monoclinic Gd(OH)<sub>3</sub>·H<sub>2</sub>O (P2<sub>1</sub>, monoclinic), compare: mixture | RPBE | band gap in RPBE 3.33 eV
trigonal Rb<sub>3</sub>Bi<sub>2</sub>Br<sub>9</sub> (P-3m1, trigonal) | r²SCAN+rVV10 | density 4.49 g/cm³ | energy above competing phases 26 meV/atom | cohesive energy 2.84 eV/atom; vs observed: Rb3Bi2Br9 (phase not stated): density = 4.51 g/cm³ (single crystal)
monoclinic BeB<sub>3</sub>O<sub>5</sub>F (P2<sub>1</sub>, monoclinic) | r2SCAN | theoretical least direct gap 8.60 eV
tetragonal EuMn<sub>4</sub>Al<sub>8</sub> (I4/mmm, tetragonal) | r2SCAN (remark: the magnetic order is undecided) | largest atomic moment 6.73 μB | magnetisation 0.26 T | size of the spin polarisation at Fermi level 49 % | lead of parallel spins over the best other order -37 meV per magnetic atom
GaSeBr (Pnma) | r²SCAN+rVV10 | formation energy -0.83 eV/atom
monoclinic TlMnO<sub>2</sub>(OH)·H<sub>2</sub>O (C2, monoclinic) | r²SCAN+U+rVV10 | net magnetic moment 0.00 μB/atom
LaAcCu2Te4 (C2/m) | HSEsol | theoretical least direct gap 0.95 eV | density 6.88 g/cm³ | energy above competing phases 90 meV/atom
tetragonal Cs<sub>2</sub>ZnNiO<sub>4</sub> (I-4, tetragonal) | r²SCAN+U (remark: the magnetic order is undecided) | net magnetic moment 0.00 μB/atom